Simulation summary

Crystal	System	Method	Remark	Result
orthorhombic antipolar Hf0.5Zr0.5O2 (space group No. 61, Pbca) containing scandium on 6.25% of its cation sites and charge-balancing oxygen vacancies on 1.56% of its O sites	in-plane cell vectors of the polar phase's (111) plane scaled by +1% biaxial strain, own orientation of lowest energy, one special quasi-random Hf15Zr15Sc2O63 cell	DFT-LDA	not checked against measurements	calculated band gap (counting any defect levels) 3.58 eV
CHNH(a) → HCN(a) + H(a) on CoSi2(110)-Co/Si	-	RPBE//rev-vdW-DF2	not checked against measurements	reaction energy (each species adsorbed separately) 0.73 eV